Simulation summary

When the Ti_Al–Mg_Al center in AlN (defect charge of 0) is calculated with DFT (r2SCAN) (remark: such values missed their lab check, which had only other elements), the initial-state Al 2p core-level binding energy shift relative to the pristine crystal for an atom 2.7 Å from the defect center is -0.09 eV, the initial-state Al 2p core-level binding energy shift relative to the pristine crystal for an atom 3.8 Å from the defect center is 0.23 eV, the initial-state Al 2p core-level binding energy shift relative to the pristine crystal for an atom 4.1 Å from the defect center is -0.28 eV, the ΔEB(Al 2p) relative to the perfect crystal (initial state, mean of 2 atoms 4.4 Å from the defect centre) is -0.24 eV and the ΔEB(Al 2p) relative to the perfect crystal (initial state, mean of 2 atoms 4.5 Å from the defect centre) is 0.22 eV.